Simulation summary

Calculations on a C atom (in C3H6O; bonded to 3 H and C; 0.3 Å above the adsorbate-free surface's top heavy atom) of reacted acetone (inserted into a surface Si-O bond) on dried amorphous SiO2 surface with strained, exposed Si and a free OH density of 1.4 nm⁻² (coverage = 0.69/nm2) with r2SCAN ΔSCF on r2SCAN+rVV10 geometries (remark: not checked against measurements; one small patch, and a learned potential made the glass; the surface is metastable, as it has a lower form; other products may be lower) yield a core-level C 1s binding-energy shift (relative to C bonded to 3 H and C in gaseous acetone) of -0.96 eV, an initial-state part of the C 1s shift (relative to C bonded to 3 H and C in gaseous acetone) of -0.07 eV and a final-state (screening) part of the C 1s shift (relative to C bonded to 3 H and C in gaseous acetone) of -0.89 eV. Calculations on gaseous GaF3 (name: gallium trifluoride) with r2SCAN-D4//ωB97X-D3(BJ) (remark: not checked against measurements) yield an IE_ad of 13.47 eV, a vertical electron affinity of 0.77 eV, an EA_ad of 1.95 eV and an anion VDE of 3.24 eV.